First-principles data

a single Co adatom on Cu(111) with Zr in a quarter of its top layer
functional: r2SCAN+rVV10
remark: not checked against measurements; the adatom is metastable, as it's lower once it enters or rearranges the surface; a lower route may have been missed; functionals disagree on its spin; the added element's arrangement is assumed
Ea for hopping along the fast-diffusion direction: 0.547 eV
E_exch, barrier for swapping with a top-layer atom: 0.698 eV

single palladium atom on the (111) face of rhodium
functional: RPBE
remark: the same calculation in r2SCAN+rVV10 missed its lab check on barriers
Ea for hopping along the fast-diffusion direction: 0.110 eV